r2SCAN+rVV10 gives tricarbonyl(1,3-cyclohexadiene)ruthenium adsorbed on a full inhibitor layer of bis(dimethylamino)dimethylsilane (bound by SiMe2(NMe2)2 + H* → SiC4H12N* + C2H7N; 2.1 per nm²), less one molecule per cell, on a-SiO2 slab with 4.1 surface OH per nm² (1.45 nm² cell) (remark: one patch of a glass that a learned potential made; the reference layer relaxed to a lower form; the slab has a lower form) a shortest distance from the molecule's H to an inhibitor's H of 2.08 Å, a height of the precursor's Ru above the undisturbed layer's top heavy atom of 0.6 Å and a net Bader charge of the adsorbed molecule of 0.00 e.

r2SCAN+rVV10 predicts that tetrakis(tert-butoxo)hafnium adsorbed on a full inhibitor layer of trimethoxy(propyl)silane (bound by Si(nPr)(OMe)3 → SiC6H15O3* + ½ H2; 1.9 per nm²) on bare Ru(0001) (1.57 nm² cell) has a shortest distance from the molecule's H to an inhibitor's H of 2.21 Å, a height of the precursor's Hf above the undisturbed layer's top heavy atom of 2.1 Å and a net Bader charge of the adsorbed molecule of 0.01 e.

r2SCAN+rVV10 predicts that bis(cyclopentadienyl)dimethylhafnium adsorbed on a full inhibitor layer of trimethoxy(propyl)silane (bound by Si(nPr)(OMe)3 + H* → SiC5H13O2* + CH4O; 2.5 per nm²) on amorphous HfO2 with 6.7 OH per nm² (1.19 nm² cell) (remark: one patch of a glass that a learned potential made) has a shortest distance from the molecule's H to an inhibitor's H of 2.21 Å, a height of the precursor's Hf above the undisturbed layer's top heavy atom of 1.9 Å and a net Bader charge of the adsorbed molecule of -0.01 e.

r2SCAN+rVV10 gives tetrakis(dimethylamido)hafnium adsorbed on a full inhibitor layer of benzotriazole (bound by benzotriazole → C6H4N3* + ½ H2; 4.7 per nm²), less one molecule per cell, on bare (111) face of copper (1.48 nm² cell) a shortest distance from the molecule's H to an inhibitor's H of 2.19 Å, a height of the precursor's Hf above the undisturbed layer's top heavy atom of 2.9 Å and a net Bader charge of the adsorbed molecule of -0.01 e.

r2SCAN+rVV10 predicts that (2,4-dimethylpentadienyl)(ethylcyclopentadienyl)ruthenium adsorbed on a full inhibitor layer of butanethiol (bound by BuSH → C4H9S* + ½ H2; 5.6 per nm²) on bare (100) face of TiN (1.78 nm² cell) (remark: the reference layer relaxed to a lower form) has a shortest distance from the molecule's H to an inhibitor's H of 2.27 Å, a height of the precursor's Ru above the undisturbed layer's top heavy atom of 3.6 Å and a net Bader charge of the adsorbed molecule of 0.01 e.

r2SCAN+rVV10 predicts that methoxo(methyl)bis(methylcyclopentadienyl)hafnium adsorbed on a full inhibitor layer of acetic acid (bound by AcOH → C2H3O2* + ½ H2; 7.4 per nm²) on bare W(110) (1.48 nm² cell) has a shortest distance from the molecule's H to an inhibitor's H of 2.28 Å, a height of the precursor's Hf above the undisturbed layer's top heavy atom of 4.1 Å and a net Bader charge of the adsorbed molecule of 0.00 e.

r2SCAN+rVV10 gives tetrakis(dimethylamido)molybdenum adsorbed on a full inhibitor layer of butanethiol (bound by BuSH → C4H9S* + ½ H2; 5.9 per nm²) on bare (110) face of molybdenum (1.54 nm² cell) a shortest distance from the molecule's H to an inhibitor's H of 2.14 Å, a height of the precursor's Mo above the undisturbed layer's top heavy atom of 4.3 Å and a net Bader charge of the adsorbed molecule of 0.03 e.

r2SCAN+rVV10 predicts that tricarbonyl(trimethylenemethane)ruthenium adsorbed on a full inhibitor layer of butylphosphonic acid (bound by BuPO3H2 + OH* → PC4H10O3* + H2O; 5.6 per nm²), less one molecule per cell, on Cu2O(100) with a bridging OH density of 5.6 nm⁻², as a model of the native oxide on Cu (1.43 nm² cell) (remark: the reference layer relaxed to a lower form) has a shortest distance from the molecule's H to an inhibitor's H of 2.23 Å, a height of the precursor's Ru above the undisturbed layer's top heavy atom of 1.5 Å and a net Bader charge of the adsorbed molecule of 0.00 e.

r2SCAN+rVV10 predicts that tricarbonyl(trimethylenemethane)ruthenium adsorbed on a full inhibitor layer of butylamine (bound by BuNH2 → C4H11N*; 1.7 per nm²) on amorphous Si3N4 with 4.3 NH2 and 4.3 NH per nm² (1.16 nm² cell) (remark: one patch of a glass that a learned potential made; the reference layer relaxed to a lower form; the slab has a lower form) has a shortest distance from the molecule's H to an inhibitor's H of 2.25 Å, a height of the precursor's Ru above the undisturbed layer's top heavy atom of 0.6 Å and a net Bader charge of the adsorbed molecule of -0.02 e.

r2SCAN+rVV10 gives tetrakis(dimethylamido)hafnium adsorbed on a full inhibitor layer of aniline (bound by aniline + OH* → C6H6N* + H2O; 3.9 per nm²) on a-Ta2O5 slab with 4.7 surface OH per nm² (1.27 nm² cell) (remark: one patch of a glass that a learned potential made; the slab has a lower form) a shortest distance from the molecule's H to an inhibitor's H of 2.23 Å, a height of the precursor's Hf above the undisturbed layer's top heavy atom of 1.6 Å and a net Bader charge of the adsorbed molecule of 0.01 e.